First-principles data

When c-BP is calculated with PET-OMat-S (machine-learned potential), the energy relative to the wurtzite structure is -14.49 meV/atom.

We ran DFT-PBE on Ti3Ga (P4/mmm) and found that its formation energy is -0.22 eV per atom.

We ran DFT-PBE on TiNbSiGe (Pmm2) and found that its density of states within about 0.2 eV of the Fermi level is 0.545 states/eV per atom.

We ran MACE-MPA-0 (machine-learned potential) on TiHf2C2N (I4mm) (-3% [110] uniaxial strain) and found that its energy relative to the unstrained cell is 18.27 meV/atom and its uniaxial stress, positive in tension is -17.54 GPa.